| compound | symmetry | system | theory | remark | result |
|---|---|---|---|---|---|
| LuPt$_{2}$Si$_{2}$ | P4/nmm | scandium-for-lutetium substitution ($\mathrm{Sc_{Lu}}$), site fraction 1/8 | r2SCAN meta-GGA | - | density of states within about 0.4 eV of the Fermi energy 0.415 states/eV per atom |
| FrCrN$_{2}$ | Fd$\bar{3}$m | - | r2SCAN meta-GGA | - | density of states within about 0.4 eV of the Fermi energy 0.404 states/eV per atom |
| La$_{3}$P$_{2}$S | P$\bar{3}$m1 | neutral lanthanum vacancy ($\mathrm{V_{La}}$) (next to 3 P and 3 S), 54 atoms per supercell | r2SCAN+D4+SOC | doubtful | density of states within about 0.4 eV of the Fermi energy 0.232 states/eV per atom |
| AgGeSiP3 | P1 | - | r2SCAN meta-GGA | - | density of states within about 0.4 eV of the Fermi energy 0.101 states/eV per atom; Voigt–Reuss–Hill shear modulus 41.57 GPa; E$_{Hill}$ 107.4 GPa; Poisson's ratio ν$_{H}$ in the Hill approximation 0.292; longitudinal sound velocity v$_{l}$ (polycrystalline) 5.841 km s⁻¹; v$_{t}$ (polycrystal) 3.165 km s⁻¹ |
| Y$_{3}$CuAl$_{3}$ | P$\bar{1}$ | - | DFT (PBEsol) | - | density of states within about 0.4 eV of the Fermi energy 0.890 states/eV per atom |
| CaCuO$_{2}$ | P4/mmm | selenium-for-oxygen substitution ($\mathrm{Se_{O}}$), site fraction 1/16 | r2SCAN meta-GGA | - | density of states within about 0.4 eV of the Fermi energy 0.196 states/eV per atom |
| Pt$_{2}$PdGe | Fmmm | - | HSE06 hybrid DFT | - | density of states within about 0.4 eV of the Fermi energy 0.212 states/eV per atom |
| Sr2ScPd7P3 | I-4m2 | Ba substituting for Sr, 1 in 4 | DFT (PBEsol) | - | density of states within about 0.4 eV of the Fermi energy 0.420 states/eV per atom |
| TaNb$_{2}$Mo$_{3}$Co$_{15}$Pt$_{3}$ | P1 | - | DFT (PBEsol) | - | density of states within about 0.4 eV of the Fermi energy 0.843 states/eV per atom; electron spin polarization in an energy window around E$_{F}$ -9.03 %; maximum local spin moment 0.531 μB; mixing energy relative to TaMoCo$_{5}$Pt and NbMoCo$_{5}$Pt in the P1 structure -0.256 meV per atom |
| TiMo$_{3}$S$_{7}$Se | Pm | tellurium-for-sulfur substitution ($\mathrm{Te_{S}}$) (site 6 of 7), site fraction 1/28 | rVV10 | - | density of states within about 0.4 eV of the Fermi energy 0.360 states/eV per atom |
| Mg6InAl | P4/mmm | Ag substituting for Mg (next to 2 Al, 2 In and 8 Mg), 8.33% Ag | WC | - | density of states within about 0.4 eV of the Fermi energy 0.425 states/eV per atom |
| FeCo$_{3}$Al$_{2}$ | P4/mmm | neutral antisite aluminum on the iron sublattice ($\mathrm{Al_{Fe}}$), 24 atoms per supercell | DFT (PBEsol) | - | density of states within about 0.4 eV of the Fermi energy 0.468 states/eV per atom; electron spin polarization in an energy window around E$_{F}$ 5.61 %; total spin moment per cell 15.48 μB; maximum local spin moment 2.829 μB |
| Hf$_{3}$TaAl$_{2}$C$_{2}$ | P3m1 | - | TASK | - | density of states within about 0.4 eV of the Fermi energy 0.283 states/eV per atom |
| Zr$_{2}$AgSe$_{4}$ | I4$_{1}$/amd | - | HISS | - | density of states within about 0.4 eV of the Fermi energy 0.363 states/eV per atom |
| LuNi$_{4}$Cd | F$\bar{4}$3m | - | BEEF-vdW | - | density of states within about 0.4 eV of the Fermi energy 0.933 states/eV per atom |
| Ti$_{2}$VCN$_{2}$ | I4/mmm | neutral vanadium vacancy ($\mathrm{Vac_{V}}$), 30 atoms per supercell | DFT (PBEsol) | - | density of states within about 0.4 eV of the Fermi energy 0.307 states/eV per atom |